Simulation summary

Calculations on a Cu-for-Co substitution (3-fold site) in cubic Mn2Co21B6 (space group Fm-3m, no. 225) (on 1 of 21 sublattice sites) with DFT-r2SCAN yield a unit-cell parameter a of 10.44 Å, an average of the 3 shortest interatomic distances from the doping site of 2.130 Å and a relative change in volume per atom of 0.864 %.
Calculations on a P-for-Se substitution in hexagonal yttrium selenide fluoride (YSeF) (space group P63/mmc, no. 194) (on 1 of 8 sublattice sites) with DFT-r2SCAN yield a unit-cell parameter a of 3.959 Å, a lattice parameter c of 8.075 Å, an average of the 12 shortest interatomic distances from the doping site of 3.050 Å and a relative change in volume per atom of -0.136 %.